Computed values

We ran revTPSS on orthorhombic Sr2ZrTiO6 in Pmna (on the lattice of Sr2HfZrO6) and found that its theoretical band-gap energy is 2.00 eV.

We ran optB88-vdW on hexagonal WVS4 in P-6m2 (+1% biaxial strain in the (0001) plane) and found that its theoretical band-gap energy is 0.00 eV.